First-principles data

Si(111), with one OH on each top Si atom, band of the bend of OH bonded to Si (mixed with the motion of the slab's own bonds; 9 modes per cell), 1.2 nm² cell
functional: r2SCAN+rVV10
remark: not checked against measurements; this method's intensities are noisy on Si and Ge, and weak ones by twofold or more; an idealized termination
infrared intensity per cell for polarization perpendicular to the surface: 320 km/mol